1. silicon (100) surface in the 2×1 reconstruction with one hydrogen atom at each end of every dimer, etch step H2O2(g) → H2O (near the surface, with no covalent bond to it) + O (on the site's own Si and its neighbour Si), with the surface's Si-Si parted (the first reaction of H2O2 near the Si-O back bond of (*O)(*Si)(*SiH)SiH; O inserted in one of its back bonds), in-plane cell area of 1.18 nm²: r2SCAN+rVV10 (remark: its k-points omit Γ, so the gap may be too wide) highest occupied level of the slab relative to the vacuum level before reaction -5.34 eV, LUMO level of the slab before the etch step (E_vac = 0) -3.49 eV
2. fully dehydroxylated α-quartz SiO2(0001) surface terminated by siloxane bridges, reaction BCl3 → BCl2* + Cl* (dissociative adsorption), simulation cell of area 1.44 nm²: r2SCAN+rVV10 (remark: one edge is a state of the slab's back) highest occupied level of the slab relative to the vacuum level before the reaction -8.78 eV, vacuum-aligned lowest empty level of the slab before the surface reaction -2.26 eV
3. bare anatase TiO2(101), cell area 1.55 nm²: HSE06-D3(BJ)//r2SCAN+rVV10 E_HOMO of the slab (vs. vacuum level) -8.55 eV, conduction band minimum of the slab relative to vacuum -4.58 eV
4. HBr-dosed m-HfO2(-111), initially clean, at an uptake of 3.1 HBr nm⁻², cell area 1.31 nm²: r2SCAN+rVV10 (remark: a rebuilt layer, which a real surface needn't reach) E_HOMO of the slab (vs. vacuum level) -7.13 eV, conduction band minimum of the slab relative to vacuum -2.82 eV